- rock-salt SrO, substitutional Gd impurity at the Sr site (GdSr): r2SCAN with HSE06 band edges (remark: further charges may be stable; 4f levels left out) (0/+) charge transition level above the VBM 4.77 eV, (0/+) charge transition level below the CBM 0.02 eV
- monoclinic RhSnS in P2₁/c, no. 14, substitutional Cl impurity at the S site (ClS): HSE06 (remark: further charges may be stable) (0/+) charge transition level above the VBM 0.03 eV, (0/+) charge transition level below the CBM 0.52 eV
- tetragonal ordered Hf₀.₅Ti₀.₅O₂ in I4₁/a, no. 88, substitutional Nb impurity at the Ti site (NbTi): r2SCAN with HSE06 band edges (remark: further charges may be stable) (0/+) charge transition level above the VBM 4.14 eV, (0/+) charge transition level below the CBM 0.83 eV
- monoclinic IrSbAs in P2₁/c, no. 14, substitutional C impurity at the As site (CAs): HSE06 (remark: further charges may be stable) (-/+) charge transition level above the VBM 0.41 eV, (-/+) charge transition level below the CBM 0.87 eV
- orthorhombic Hg₂GeO₄ in Fddd, no. 70, antisite Ge on the Hg sublattice (GeHg): r2SCAN+rVV10 with HSE06 band edges (remark: further charges may be stable) (0/+) charge transition level above the VBM 2.24 eV
- monoclinic BaIn₂O₄ in P2₁/c, no. 14, interstitial In (Inᵢ): r2SCAN with HSE06 band edges (remark: further charges may be stable) (+/3+) charge transition level above the VBM 2.05 eV, (+/3+) charge transition level below the CBM 0.65 eV
- rhombohedral ordered Sn₀.₁₂₅Ge₀.₈₇₅Te in R3m, no. 160, substitutional Ga impurity at the Ge site (GaGe), Wyckoff position 9b at (0.17, 0.83, 0.33): r2SCAN+rVV10 with HSE06 band edges (-/0) charge transition level above the VBM 0.00 eV, (-/0) charge transition level below the CBM 0.55 eV
- Si, Pd at a substitutional site (PdSi): HSE06 (remark: further charges may be stable) (-/0) charge transition level above the VBM 0.97 eV, (-/0) charge transition level below the CBM 0.18 eV [measured: Si (Fd-3m): defect level above the valence band = 0.34 eV (for Pd, acceptor), defect level below the conduction band = 0.22 eV (single crystal, for Pd, acceptor)]
- monoclinic Cu₂CdSiSe₃S in Cm, no. 8, Se vacancy (VSe), Wyck. 2a, frac. coords. 0.64 0 0.22: HSE06 (0/2+) charge transition level above the VBM 0.27 eV, (0/2+) charge transition level below the CBM 1.41 eV, (-/0) charge transition level above the VBM 1.62 eV, (-/0) charge transition level below the CBM 0.05 eV
- takedaite (Ca₃(BO₃)₂), substitutional N impurity at the O site (NO): r2SCAN with HSE06 band edges (+/2+) charge transition level above the VBM 0.48 eV
- tetragonal ScGeSbO₆ in P4₂nm, no. 102, O vacancy (VO), Wyckoff 4c, x = 0.21, y = 0.21, z = 0.83: DD-RSH-CAM (remark: further charges may be stable) (0/2+) charge transition level above the VBM 3.06 eV, (0/2+) charge transition level below the CBM 2.04 eV
- α-quartz GeO₂, P–Al complex (PGe–AlGe): HSE06 (0/+) charge transition level above the VBM 0.85 eV, (0/+) charge transition level below the CBM 4.70 eV
- orthorhombic BaSiN₂ in Cmce, no. 64, interstitial N (Nᵢ): r2SCAN with HSE06 band edges (3-/-) charge transition level above the VBM 3.04 eV, (3-/-) charge transition level below the CBM 1.08 eV
- Ge, S at a substitutional site (SGe): HSE06 (+/2+) charge transition level above the VBM 0.19 eV, (+/2+) charge transition level below the CBM 0.58 eV, (0/+) charge transition level above the VBM 0.52 eV, (0/+) charge transition level below the CBM 0.24 eV [measured: Ge (Fd-3m): defect level below the conduction band = 280 meV, or 0.28 eV (for S, double donor, neutral state D0 (0/+), substitutional), defect level below the conduction band = 0.3 eV (for S, donor (+/0), substitutional)]
- cubic Na₈GeAs₄ in Fd3̄m, no. 227, Ge vacancy (VGe): HSE06 (remark: further charges may be stable) (+/2+) charge transition level above the VBM 0.40 eV, (+/2+) charge transition level below the CBM 0.30 eV
- hexagonal antiperovskite Ba3SbN in P63/mmc, Cr on Ba's site: r2SCAN+rVV10 with HSE06 band edges (remark: further charges may be stable) (+/2+) charge transition level above the VBM 0.50 eV, (0/+) charge transition level above the VBM 0.78 eV, (0/+) charge transition level below the CBM 0.65 eV
- hexagonal Sr₄Nb₂O₉ in P6₃/m, no. 176, substitutional Mn impurity at the Nb site (MnNb): r2SCAN with HSE06 band edges (-/0) charge transition level above the VBM 1.83 eV, (-/0) charge transition level below the CBM 3.58 eV, (2-/-) charge transition level above the VBM 4.48 eV, (2-/-) charge transition level below the CBM 0.94 eV
- triclinic Cu₂ZnSnSeS₃ in P1, no. 1, substitutional Mn impurity at the Sn site (MnSn): HSE06 (-/0) charge transition level above the VBM 0.22 eV, (-/0) charge transition level below the CBM 0.93 eV, (2-/-) charge transition level above the VBM 0.73 eV, (2-/-) charge transition level below the CBM 0.43 eV
- rhombohedral SrCaNF in R3m, no. 160, substitutional Co impurity at the Ca site (CoCa): r2SCAN with HSE06 band edges (2+/3+) charge transition level above the VBM 0.47 eV
- a-O₆₆.₆₇Te₃₃.₃₃, C interstitial defect (Cᵢ), ⟨…⟩ over sites: HSE06 (remark: this method failed its lab check; a learned potential made the glass) (2+/3+) charge transition level above the VBM 1.36 eV, (2+/3+) charge transition level below the CBM 2.56 eV, (2+/4+) charge transition level above the VBM 1.84 eV, (2+/4+) charge transition level below the CBM 2.08 eV
- monoclinic ordered WSe₀.₅S₁.₅ in Pm, no. 6, substitutional vanadium impurity at the W site, Wyckoff position 1b at (0.49, 0.5, 1.0): HSE06 (-/0) charge transition level above the VBM 0.10 eV, (-/0) charge transition level below the CBM 1.44 eV
- coesite (SiO2) in C2/c, C on O's site, site 8f at 0.23 0.35 0.67: r2SCAN with HSE06 band edges (remark: further charges may be stable) (+/2+) charge transition level above the VBM 0.73 eV
- tetragonal AgCuZnSiTe₄ in I4̄, no. 82, substitutional Cr impurity at the Zn site (CrZn): HSE06 (-/0) charge transition level above the VBM 0.69 eV, (-/0) charge transition level below the CBM 0.29 eV
- rhombohedral Rb₂Cd(SeO₃)₂ in R3̄m, no. 166, Cd vacancy (VCd): r2SCAN with HSE06 band edges (remark: further charges may be stable) (2+/3+) charge transition level above the VBM 0.10 eV